- SrPbSiGeO6 [Pmmm, orthorhombic]: PBE+D3(BJ) mean atomic volume 11 Å³/atom